Simulation summary

Compound & Space group & System & Method & Result \\
\hline
intermetallic LiLaPd$_{2}$ & Pmmn & neutral V$_\text{Pd}$ & r2SCAN & vacancy-induced Δμ$_{tot}$ 0.00 μB \\
calcium magnesium oxide Ca$_{2}$MgO$_{3}$ & P-3m1 & In$_\text{Mg}$ & r2SCAN, against HSE06's band edges & donor CTL below the CB minimum 1.26 eV; deepest defect level measured from the nearest band edge 1.26 eV \\
mercury cadmium zinc selenide Hg$_{2}$Cd$_{2}$ZnSe$_{5}$ & I-4m2 & Se$_\text{Zn}$ & the study of a defect in DD-RSH-CAM (with r2SCAN+rVV10's lattice and size correction) & donor level below the CBM (DD-RSH-CAM) 0.78 eV; distance of the deepest charge transition level from the closer band edge, calculated with DD-RSH-CAM 0.33 eV \\
SiP$_{2}$O$_{7}$ (silicon pyrophosphate) & P6$_{3}$/m & - & HSE06 & calculated energy gap 8.19 eV \\